Simulation summary

crystal  system  functional  shortest H–Cu distance between the molecule and the surface (H in the molecule, Cu in the surface) [Å]  precursor Ru height relative to the top of the undisturbed layer (highest heavy atom) [Å]  sum of the Bader net atomic charges over the adsorbed molecule [e]
bare Cu(111)  bis(cyclopentadienyl)ruthenium adsorbed on a full inhibitor layer of ethanol (bound by EtOH → C2H5O* + ½ H2; 4.7 per nm²), less one molecule per cell,, 1.48 nm² cell  r2SCAN+rVV10  2.65  1.3  -0.03